Crystal, Space group, System, Method, Remark, Result
Mg2C3, Pnnm, -, MS-PBEl, -, volume per atom 12.8 Å³ per atom
beryllium mercury zinc telluride (BeHgZn2Te4), No. 82, "neutral Cu in an interstitial position (Cu_i), relative to the pure elements, supercell of 32 atoms", r2SCAN, -, formation enthalpy 2.15 eV
GeSi5VW2, No. 107, "(110)-oriented surface, film thickness 9.0 Å", rMS-RPBEl, -, electron work function 4.16 eV
Sn2GeSi2, C2/m, "(110) surface, 8.2 Å film, hydrogen-capped", PBEsol, -, z_max − z_min of the non-H nuclei in the slab 7.851 angstrom; minimum interatomic distance excluding H atoms 2.352 angstrom
intermetallic Ni2CuIn, No. 139, -, PBEsol, -, volume per atom 12.8 Å³ per atom
La2Cu3ZnAl4, P-4m2, "neutral Al vacancy (site 2 of 3), 30-atom cell", r2SCAN, -, average nearest-neighbor outward relaxation at the defect site -0.007 angstrom; maximum host-atom displacement 0.162 angstrom
Sc3As2S, Immm, "(010) surface, 10.7 Å film", MS-PBEl, doubtful: it includes the strain energy of another functional's geometry, surface energy per unit area 0.56 J m⁻²
sodium tantalum bromide (NaTaBr6), No. 12, "2D slab, number of layers: 2", LDA, -, electron affinity 5.23 eV
TiPt3Cu2, P2/m, -, EAM (force field), doubtful: it relaxed to a cell whose proportions differ from the given one's by over 8%, volume per atom 13.9 Å³ per atom
gold gallium selenide (AuGaSe2), No. 121, -, r2SCAN, -, average electron effective mass 0.47 m0
Sc5Pd4Si6, C2/m, "W substituting for Sc (12-fold site), 1 in 10", mBEEF, -, D(E) averaged from about 0.4 eV below to about 0.4 eV above EF 0.383 states/eV per atom
rock-salt TaC, Fm-3m, "Bi substituting for Ta, 1 in 27", TM, -, D(E) averaged from about 0.4 eV below to about 0.4 eV above EF 0.276 states/eV per atom
Au2Cu3InSn6, P-3m1, "(10-10) surface, 11.2 Å film", PBEsol, -, surface energy per unit area 0.67 J m⁻²
manganese selenide (MnSe), No. 25, "Ag substituting for Mn (AgMn) (7-fold site), 1-in-12 replacement", optPBE-vdW, doubtful: it includes the strain energy of another functional's geometry, substitutional energy 0.61 eV
CuGeSiP3, -, "(010) film, about 8 Å thick (on the ordered crystal's own axes)", vdW-DF3-opt1, doubtful: the gap is so narrow that the bands may be crossed or inverted, calculated lowest direct band-gap energy E_dir 0.108 eV
ordered chalcopyrite P2SnZn, -, "Ti substituting for Zn (TiZn), 1-in-8 replacement", HSE06, -, calculated gap between the highest occupied and lowest unoccupied levels 0.885 eV; total magnetic moment per cell 2 μ_B; largest atomic spin magnetic moment 1.359 μ_B